Computed values

| Formula | Space group | Case | Theory | Result |
|---|---|---|---|---|
| PbZnSSe | Pmm2, no. 25 | - | PBE0@PBE | calculated minimum direct energy gap 2.670 eV |
| BaPO3 | P21/c | +3% uniaxial strain along [100] | DFT-PBE | hole effective mass (harmonic mean over directions) 3.485 mₑ; strain energy 1.872 meV/atom; tension-positive uniaxial stress 1.232 GPa |